With DFT-r2SCAN, we obtain for a HgGa$_2$Po$_4$(101) slab in I-42m, no. 121 (5.5-Å-thick slab) an ionization potential of 5.10 eV.

With vdW-DF-cx, we obtain for a RaCa$_2$As$_2$(11-20) slab in P-3m1, no. 164 (12.2-Å-thick slab) an ionization potential of 3.72 eV.

With DFT-HSE06, we obtain for a Ba$_2$Cu$_2$HfS$_5$(010) slab in C2/m, no. 12 (3.9-Å-thick slab) an ionization potential of 5.37 eV.

With PBEsol+D3(BJ), we obtain for an antifluorite Li$_2$O(110) slab (8.1-Å-thick slab) an ionization potential of 4.93 eV.

With r2SCAN+SOC, we obtain for a double perovskite Sr$_2$YSbO$_6$(010) slab (5.9-Å-thick slab) an ionization potential of 5.10 eV.

Calculations on a 2D slab of SiTe in C2, no. 5 (number of layers: 3) with HSE06+D3 yield an ionization potential of 4.44 eV.

With DFT-r2SCAN, we obtain for the (10-10) surface of CsCaI3 in R-3c (10.0 Å film) an ionization potential of 6.35 eV.

Calculations on a BaScAuS$_3$(010) slab in P2$_1$/m, no. 11 (7.8-Å-thick slab) with DFT (LDA) yield an ionization potential of 5.56 eV.